Al2Te2S (space group Cc, monoclinic) by r2SCAN+rVV10 → enthalpy of formation -0.75 eV per atom
Ho3Fe11B4 (space group P6/mmm, hexagonal) by DFT-r2SCAN → volume per atom 12.6 Å³ per atom
Sr4ScO5 (space group P-1, triclinic) by DFT-r2SCAN → theoretical band gap 0.00 eV
Ti7V6N12 (space group R-3, rhombohedral) by DFT-r2SCAN → volume per atom 9.5 Å³ per atom
Sr3La2As4 (space group R-3m, rhombohedral) by DFT-r2SCAN → volume per atom 32.2 Å³ per atom
Nb4VO12 (space group P1) by r2SCAN+U (remark: the magnetic order is undecided) → magnetization M 0.06 μ_B/atom
TeO3 (space group R-3c) by r2SCAN+rVV10 → magnetization M 0.00 μ_B/atom
strontium diazenide (space group I4/mmm, tetragonal) by a test of r2SCAN's magnetic order (no splitting calculated) (remark: not an altermagnet) → average altermagnetic spin splitting (HSE06) 0.000 eV
B20 manganese monogermanide, (201) facet by DFT-r2SCAN → surface energy γ 1.00 J m-2
Mn3RuGaSb5 (space group P3m1, trigonal) by r2SCAN+rVV10 → theoretical band gap 0.00 eV
FeZn (space group P4/mmm, tetragonal) by DFT-r2SCAN → enthalpy of formation -0.01 eV per atom
BiSnTe3 (space group R-3), start: HSE06 by G0W0 from HSE06 with spin-orbit coupling → G0W0 class margin 0.30 eV, signed inversion gap at the G0W0 level (negative when bands are inverted) 0.30 eV
Sc2Ag3Sb3 (space group Im-3m, cubic) by r2SCAN+rVV10 → theoretical band gap 0.00 eV
Ti4Co6Rh2In3Ge (space group R-3m, rhombohedral) by DFT-r2SCAN → G-modulus 83 GPa, elastic modulus 214 GPa
ordered InTe0.5S2.5 (space group P1, triclinic) by r2SCAN+rVV10 → bulk modulus B 22 GPa
Hf2Te (space group P-3m1, trigonal) by r2SCAN+D4 → volume per atom 23.6 Å³ per atom